Computed values

tetragonal Pd2LiBi (P4/mmm) by PET-OMat-S (machine-learned potential) → shear modulus (Hill average) 16.48 GPa, Young's modulus (Hill average) 46.43 GPa, elastic constant C11 88.81 GPa, elastic constant C12 81.83 GPa, elastic constant C13 75.74 GPa, elastic constant C33 127.8 GPa
triclinic BPS3O (P1) by MACE-MPA-0 (machine-learned potential) → shear modulus (Hill average) 28.81 GPa, Young's modulus (Hill average) 69.91 GPa, highest zone-centre vibration of the computed cell 845.3 cm⁻¹, energy of mixing from BPO4 and BPS4 in the I-4 structure 119.4 meV/atom, Poisson's ratio (Hill average) 0.213, longitudinal speed of sound in a polycrystal 5.706 km/s
orthorhombic BaSrBi (Imm2) by DFT-PBE (remark: doubtful) → shear modulus (Hill average) 14.95 GPa, Young's modulus (Hill average) 36.83 GPa, Poisson's ratio (Hill average) 0.232, longitudinal speed of sound in a polycrystal 2.779 km/s, transverse speed of sound in a polycrystal 1.642 km/s, elastic Debye temperature 154.2 K
rhombohedral InAlNSb (R3m) by PET-MAD-S 1.6 (machine-learned potential) → shear modulus (Hill average) 25.96 GPa, Young's modulus (Hill average) 69.16 GPa, elastic constant C11 101.2 GPa, elastic constant C12 46.22 GPa, elastic constant C13 46.72 GPa, elastic constant C33 142.9 GPa
K2TaNbO6 (Fm-3m) by DFT-PBEsol → shear modulus (Hill average) 123.8 GPa, Young's modulus (Hill average) 307.1 GPa, elastic constant C11 434.9 GPa, elastic constant C12 78.19 GPa, elastic constant C44 96.63 GPa, Poisson's ratio (Hill average) 0.240
rhombohedral PtCu4 (R-3m) by PET-OMat-S (machine-learned potential) → shear modulus (Hill average) 61.49 GPa, Young's modulus (Hill average) 163.6 GPa, elastic constant C11 270.8 GPa, elastic constant C12 114.5 GPa, elastic constant C13 105.3 GPa, elastic constant C33 252.8 GPa
L12 Pd3Pt by PET-OMat-S (machine-learned potential) → shear modulus (Hill average) 44.74 GPa, Young's modulus (Hill average) 124.0 GPa, energy of mixing from Pd and Pt in the Fm-3m structure -35.18 meV/atom, Poisson's ratio (Hill average) 0.386, longitudinal speed of sound in a polycrystal 4.158 km/s, transverse speed of sound in a polycrystal 1.792 km/s
orthorhombic GaAlN2 (Pmn21) by PET-OMAD-S (machine-learned potential) → shear modulus (Hill average) 106.8 GPa, Young's modulus (Hill average) 269.6 GPa, Poisson's ratio (Hill average) 0.263, Vickers hardness (empirical estimate) 16.12 GPa, longitudinal speed of sound in a polycrystal 8.365 km/s, transverse speed of sound in a polycrystal 4.746 km/s